Crystal  System  Theory  Remark  Isotropic ¹⁴N hyperfine coupling a [MHz]  Axial ¹⁴N hyperfine coupling b (A∥ = a + 2b) [MHz]  Quadrupole coupling eQVzz/h of ¹⁴N [MHz]  Field-gradient asymmetry η  Net spin on the atom (in its Voronoi cell) [electrons]  Net s spin on the atom (in its PAW sphere) [electrons]
beta-Si3N4  Sb dopant on a Si site (SbSi), charge 0, spin 1/2, about Cs symmetry, nucleus: N with 2 Si at 1.67 to 1.70 Å and 1 Sb at 2.03 Å, 2.03 Å from the atom with the most spin, mean of 2 alike  DFT-HSE06  this charge is never the stable one  74.3  11.2  -2.07  0.43  0.214  0.026